Computed values

t-phase HfO₂ (P42/nmc) doped with 12.5% Gd (cation-site basis) and 6.25% F (anion-site basis), fully relaxed, single Hf₂₈Gd₄O₆₀F₄ SQS by PBEsol (remark: not checked against measurements; the tetragonal cell is distorted, and is tetragonal only on average) => shortest cell edge in the pseudocubic setting 5.107 Å, intermediate pseudocubic lattice constant 5.124 Å, longest pseudocubic lattice parameter 5.198 Å
fluorinated monoclinic HfO2(-111), with 18.3 F per nm², F atom (bonded to C, and to Hf of the surface) of intact adsorbed CHF3, coverage 0.76 per nm² by r2SCAN ΔSCF on r2SCAN+rVV10 geometries (remark: its lab check passed, but had no case like this; the surface is metastable, as it has a lower form) => F 1s core-level binding energy (CLBE, from the surface's pre-adsorption vacuum level, aligned to one measured peak) 694.18 eV
CH₂ on (111)-oriented iridium with a preadsorbed MeCp density of 1.9 × 10¹⁴ cm⁻², supercell area of 1.61 nm² by rev-vdW-DF2 (remark: this method missed its lab check on clean surfaces; an adsorbed state may be short-lived) => reaction energy of formation from gaseous CH₄ and gaseous H₂ 0.76 eV
H-saturated Si(100)-2×1 (two H per dimer, one on each Si), band of the antisymmetric C-H stretch of CH3 bonded to Si (6 modes per cell) at the reacting site after the step Si-H* + SiMe3Cl → Si-SiMe3* + HCl, 1.2 nm² surface cell by PBEsol (remark: not checked against measurements; the product may have lower forms) => infrared band strength per cell for out-of-plane polarisation 7.3 km/mol
hydroxylated α-cristobalite SiO₂(101) with 4.9 single silanols per nm², reaction O-Mn(iPr-amd)* + H2 → O-MnH* + HiPr-amd (co-reactant's ligand exchange; following O-H* + Mn(iPr-amd)2 → O-Mn(iPr-amd)* + HiPr-amd; the grafted Mn is bonded to one O and one OH of the surface; iPr-amd = N,N'-diisopropylacetamidinato), 1.63 nm² supercell by rev-vdW-DF2//r2SCAN+rVV10 (remark: r2SCAN+rVV10 missed its lab check on barriers; a lower path may exist) => activation energy from the adsorbed state 0.95 eV, ETS relative to separated reactants 0.90 eV, reverse activation barrier measured from the adsorbed final state 0.83 eV, overall activation energy, largest rise from any state to a later one, with desorption included 1.51 eV
wurtzite zinc monoxide (P6₃mc, no. 186), Ag at the Zn position next to N at the O position (Ag_Zn–N_O), charge +2, spin 1, about Cs symmetry, nucleus: Zn with 4 O at 1.92 to 2.11 Å, 2.89 Å from the atom with the most spin, mean of 2 alike by HSE06 (remark: the isotropic part lacks core polarization) => smallest-magnitude principal value of the ⁶⁷Zn hyperfine tensor 3.36 MHz, principal component of A(⁶⁷Zn) with the second-largest absolute value 3.55 MHz, zinc-67 hyperfine interaction along the principal axis of strongest coupling 6.62 MHz
hexagonal zirconium boride (P6/mmm, no. 191), vacancy-assisted Sc migration, on the Zr sublattice, in a pair with one Zr vacancy by RPBE on r2SCAN geometries (remark: not checked against measurements; activation energies built on it missed their lab check) => in-plane migration barrier, (001) plane 5.73 eV, upper bound on the migration barrier for three-dimensional diffusion 8.01 eV, highest saddle-point energy for solute jumps, relative to the most stable solute–vacancy pair 4.64 eV
beta-Si3N4 (P63/m), Ir on Si's site, charge -2, spin 1/2, about C1 symmetry, nucleus: Si with 4 N at 1.64 to 1.76 Å, 3.12 Å from the atom with the most spin by DD-PBE0 on HSE06 geometries (remark: the ground state is unsure; the isotropic part lacks core polarization) => Fermi-contact hyperfine coupling a for silicon-29 7.70 MHz, ²⁹Si dipolar hyperfine coupling T (A∥ = a_iso + 2T) -1.16 MHz
(0001)-oriented α-Al₂O₃ with its surface hydroxylated to 15.3 bridging OH per nm², C atom (in C8H17Cu2N2; bonded to 3 H and C; C-C 1.53 Å; one of 4 alike) of the adsorbed product of the step O-H* + [Cu(iPr-amd)]2 → O-Cu2(iPr-amd)* + HiPr-amd (iPr-amd = N,N'-diisopropylacetamidinato), 0.73 nm⁻² coverage by PBEsol ΔSCF on r2SCAN+rVV10 geometries (remark: its lab check passed, but had no case like this; the product may have lower forms) => C 1s core-level binding energy (CLBE, from the surface's pre-adsorption vacuum level, aligned to one measured peak) 289.24 eV
diamond-cubic germanium, substitutional S atom next to a substitutional Si atom (S_Ge–Si_Ge), at the measured lattice, charge +1, spin 1/2, about Cs symmetry, nucleus: S with 1 Si at 2.26 Å and 2 Ge at 2.45 Å, part of the defect, 2.97 Å from the atom with the most spin by DD-PBE0 on HSE06 geometries (remark: the isotropic part lacks core polarization) => ³³S hfcc a_iso 125 MHz, anisotropic ³³S hyperfine parameter b (A∥ = a + 2b) 6.68 MHz
InGaZnO4 (P2/m), Sn on Ga's site next to a vacancy of Ga, with its cations ordered, net spin 1 μB at charge +1 and 2 μB at charge 0, in a metastable form at charge +1 by DD-r2SCAN + one-dimensional multiphonon theory with HSE06 coupling (remark: may be a broken-symmetry spin state; one charge is never the lowest (negative U); the spin is unsure; the carrier's state changes on the way, so the curve is extrapolated; from an extrapolated curve; other routes probably dominate; such values missed their lab check badly, and real capture can be far faster) => direct multiphonon-emission cross section for conduction-band electron capture at 300 K, q = +1 3.9e-20 cm²
zero-bias MIM junction of FE ZrO₂(001) (Pca2_1) with W(110) on both sides, 8 cation planes thick, bcc W strained to fit the film, abrupt single-domain model, polarization counted from cubic fluorite, with 1/2 O added for each outermost cation at its top interface, polarized toward the top interface by r2SCAN+rVV10 (remark: the same calculation in HSE06 missed its lab check) => Φn (P pointing away from the interface) 1.53 eV, electron Schottky barrier height with polarization pointing toward the interface 1.26 eV, φBp at the interface where P points from the electrode into the film 2.89 eV, Φp (P pointing toward the interface) 3.17 eV